Calculations on CuBO₂ (110) (I4̄2d) (9.1 Å thick film) with HISS (remark: doubtful: it includes the strain energy of another functional's geometry) yield a surface energy of 0.51 J/m².
Calculations on Ta substituting for W (site 5 of 5) in W5MoIr5Cu (Pm) (1 in 10) with MS0 (remark: doubtful: it includes the strain energy of another functional's geometry) yield a substitution energy of -0.53 eV.
Calculations on the (111) surface plane of Pd (palladium) (Fm3̄m) (17.9 Å thick film) with r²SCAN+rVV10 yield a computed band gap of 0.00 eV. In experiments on bulk Pd (Fm-3m), the band gap is 0 eV (a metal, no gap).
With DFT (LDA), we obtain for tetragonal AISe (110) (10.7 Å thick film) an ionization potential of 5.86 eV.
Calculations on the (100) surface of Sr3GeO (Pnma) (10.6 Å film) with DFT-PBEsol yield an electron affinity of 1.89 eV.
Calculations on Sb substituting for Ti (site 2 of 4) in HfTi4S4Se6 (P3m1) (25% Sb) with HISS yield a density of states within about 0.4 eV of the Fermi level of 0.153 states/eV per atom.
With PBEsol+DMFT, we obtain for CrFe₂Al (110) (P4/mmm) (3.9 Å thick film) a largest lasting moment of a d shell in the paramagnet of 0.884 μB, a largest instantaneous moment of a d shell of 2.175 μB and a mass enhancement of the quasiparticles of 2.136.
Calculations on a neutral hydrogen vacancy defect in Li₄HF₃ (Pm3̄m) (32-atom simulation cell) with DFT (r2SCAN) yield a net spin moment of the cell of 1 μB and a largest spin moment on one atom of 0.011 μB.